DFT results

Task: estimate the rev-vdW-DF2 result for the band of the Si-O stretch of OH bonded to Hf and Si (one mode per cell) at the reacting site before the step (O)2HfCl2* + H2O → (O)2HfCl(OH)* + HCl (earlier: HfCl4 binds at O-H and loses Cl as HCl, then the grafted group loses Cl as HCl to another O-H) on SiO2 (amorphous, surface OH: 4.1 nm⁻²) (in-plane cell area of 1.5 nm²) (remark: such values missed their lab check in r2SCAN+rVV10; one small patch, and a learned potential made the glass).
Answer: harmonic normal-mode frequency 780 cm⁻¹